First-principles data

According to CCSD(T)//ωB97X-D3(BJ), the gas-phase EI fragmentation pathway GeCl2(OH) + e⁻ → GeCl(OH) + Cl⁺ + 2e⁻ (remark: not checked against measurements) has a reaction threshold energy from thermochemistry at 0 K of 14.66 eV.
At the CCSD(T)//ωB97X-D3(BJ) level, the gas-phase ion-pair formation e⁻ + GeHEt2 → GeHEt⁻ + C2H5⁺ + e⁻ (remark: not checked against measurements) shows a reaction threshold energy from thermochemistry at 0 K of 9.25 eV.